DFT results

Task: estimate the the Bethe-Salpeter equation (on r2SCAN's bands) result for α-barium pentafluoroaluminate.
Answer: BSE-calculated electron–hole binding energy of the lowest-lying spin-singlet exciton 1.215 eV, E(first bright exciton) − E(S1) 27 meV, energy of the first non-dark singlet exciton relative to the lowest singlet 27 meV, total oscillator strength density of the lowest-lying bright exciton 0.72 per nm³, f_osc (first bright exciton, optimal polarization) 2.2 per nm³ and singlet–triplet exchange splitting of the lowest exciton 160.8 meV